First-principles data

## (01-12) Ta2Ru4SnGe surface [No. 164]
DFT (r2SCAN) results
E_surf: 1.7 J/m²

## HfTaN2 [No. 194]
DFT (r2SCAN) results
atomic volume: 11 Å³/atom

## (011) NiIrGe2 surface [No. 11]
PET-MAD, on structures that it relaxed and DFT didn't results
remark: on (011), next to Ir and Ni
H2 dissociation barrier starting from the gas-phase molecule, with energies and relaxed structures from a machine-learned interatomic potential: 0.20 eV
transition-state energy for H2 dissociation (MLIP energies and geometries): 0.20 eV

## Li7Ge2B3O12 [No. 82]
B3LYP results
computed bandgap energy: 6.5 eV

## (0001) LiBiF6 surface [No. 147]
r²SCAN+rVV10 results
remark: about 1.0 eV less on a face of like energy
depth of the valence band maximum below the vacuum level in semilocal DFT: 10.97 eV
semi-local DFT electron affinity (EA): 9.74 eV

## MnHf4N5 [No. 87], neutral vacant N site (Va_{N})
DFT (r2SCAN) results
net moment change per monovacancy (ΔM_vac): 0.01 μ_B

## (0001) CuCdZnTe3 surface [No. 164]
r²SCAN+rVV10 results
E_surf: 0.2 J/m²

## Ba4HfTiSe4S4 [No. 65]
hybrid DFT (HSE06) results
computed minimum direct band gap: 0.89 eV
computed Eg (with SOC): 0.79 eV